Calculated properties

Task: estimate the HSE06-D3(BJ)//r2SCAN+rVV10 result for the reaction O-H* + SiMe2(NMe2)2 → O-SiMe2(NMe2)* + HNMe2 (SiMe2(NMe2)2 = bis(dimethylamino)dimethylsilane) on beta-Si3N4 (0001) with 6.0 OH and 6.0 NH groups per nm² (supercell area of 1.50 nm²) (remark: not checked against measurements; the slab has a lower form).
Answer: E(adsorbed products) − E(separated reactants) -2.07 eV, ΔE, separated reactants → separated products -1.20 eV and energy cost of desorbing the volatile by-product 0.87 eV

Task: estimate the r2SCAN+rVV10 result for wurtzite AlN doped with 33.3% Lu on the cation sites ((0001) film, in-plane biaxial strain +1%, a single quasi-random Al32Lu16N48 configuration) (remark: not checked against measurements).
Answer: lattice parameter a 3.344 Å and c-axis lattice constant 5.052 Å

Q: What does rev-vdW-DF2 give for SiI3OCH3 surface species on a TaSi2(10-12) slab with silicon termination (remark: this method missed its lab check on binding energies)?
A: The Gibbs free energy change on adsorption (harmonic) at 200 °C and 10 Pa is 0.73 eV, the Gibbs free energy change on adsorption (harmonic) at 300 °C and 10 Pa is 1.01 eV and the Gibbs free energy change on adsorption (harmonic) at 400 °C and 10 Pa is 1.29 eV.

Task: estimate the CCSD(T)//ωB97X-D3(BJ) result for the gas-phase dissociative ionization e⁻ + SnMe3(SiH3) → SnMe2(SiH3)⁺ + CH3 + 2 e⁻ (remark: not checked against measurements).
Answer: thermodynamic threshold energy at 0 K 9.39 eV

Task: estimate the LAK on r2SCAN geometries result for a Zn atom (neighbours O at 1.88, 1.95 and 2.03 Å; nearest metal Zn at 2.69 Å; 1.72 Å from the defect) with the most spin in its sphere at an O vacancy (charge +1; the missing O was bonded to 4 Zn; nearest metals Zn at 1.7 Å, Zn at 2.0 Å, Zn at 2.4 Å, Zn at 2.5 Å and Zn at 3.4 Å) in amorphous oxide of In and Zn in the atomic ratio 1:3 (remark: not checked against measurements; a learned potential made the glass; the isotropic part lacks core polarization; this form is never the stable one in HSE06).
Answer: ⁶⁷Zn isotropic hyperfine parameter A_iso 237 MHz, ⁶⁷Zn hyperfine principal value (smallest in magnitude) 225 MHz, principal ⁶⁷Zn hyperfine coupling constant of intermediate magnitude 228 MHz and principal value of A(⁶⁷Zn) with the largest magnitude 259 MHz

Task: estimate the RPBE result for a Si3≡Si• dangling bond near the Al2O3/Si(001) interface (0.9 Å into the Si from interface 1, the upper (001) face of Si against Al2O3, total charge 0, reaction: Si-H + H′2 → Si-H′ + HH′) (remark: one path at one site in one model; the same calculation in HSE06 missed its lab check).
Answer: energy of the initial state with respect to a lone neutral passivated site and a free H2 molecule 0.66 eV and energy of the final configuration relative to an isolated uncharged passivated centre and one H2 molecule in vacuum 0.66 eV

Task: estimate the rev-vdW-DF2 result for HCl on Ni/Si-terminated NiSi(111) (remark: this method missed its lab check).
Answer: adsorption energy E_ads (negative = bound) -0.28 eV

Task: estimate the DFT-PBEsol result for In-doped anatase TiO2 with 2 In substituting for Ti and 1 oxygen vacancy per 8 formula units (energetically preferred among sampled configurations, mechanically free) (remark: the same calculation in r2SCAN+rVV10 missed its lab check; the anatase cell is probably only metastable; the anatase cell is partly reconstructed; these methods wrongly put other TiO2 phases below rutile).
Answer: energy relative to rutile -12.6 meV per formula unit